1. Cs3RbLi2P2 [Pm, monoclinic]: r2SCAN+SOC mean electron effective mass 0.25 electron masses
2. KTlIn2F4 [Pm, monoclinic]: PBEsol mean electron effective mass 0.49 electron masses